Calculated properties

a bilayer of GaSe-type GaInS2 (S-Ga-In-S from the bottom) on PtSe2 in AbC BaaB stacking, sites lettered from the bottom, anions in capitals, strained to a common lattice by rev-vdW-DF2 (remark: not checked against measurements) → electrostatic potential step Δφ across the slab (vacuum above minus below) -308.0 mV, frequency of the shearing vibration between rigid layers 15.8 cm^-1, wavenumber of the rigid-layer breathing mode 26.7 cm^-1
bilayer of GaSe-type GaInSe2 (Se-Ga-In-Se from the bottom) in AbbA CaaC stacking, stacking listed bottom to top, anions in uppercase by HSE06-D3(BJ) on r2SCAN+rVV10 geometries (remark: not checked against measurements) → electrostatic potential step Δφ across the slab (vacuum above minus below) -489.2 mV
AbC BaC-stacked antiparallel heterobilayer of MgCl2 on PtSe2, stacking listed bottom to top, anions in uppercase, layers strained to a common in-plane lattice constant by rev-vdW-DF2 (remark: not checked against measurements) → electrostatic potential step Δφ across the slab (vacuum above minus below) 170.6 mV, frequency of the shearing vibration between rigid layers 17.0 cm^-1, wavenumber of the rigid-layer breathing mode 34.2 cm^-1
AbC CaB-stacked SnSSe on PtSe2, with SnSSe ordered S-Sn-Se from the bottom, stacking listed bottom to top, anions in uppercase, layers strained to a common in-plane lattice constant by rev-vdW-DF2 (remark: not checked against measurements) → electrostatic potential step Δφ across the slab (vacuum above minus below) 366.5 mV